Simulation summary

Formula	Space group	Method	Incompressibility [GPa]
In2Ga2SSe3	Pm	PET-OMAD-S+D3(BJ) (machine-learned potential)	36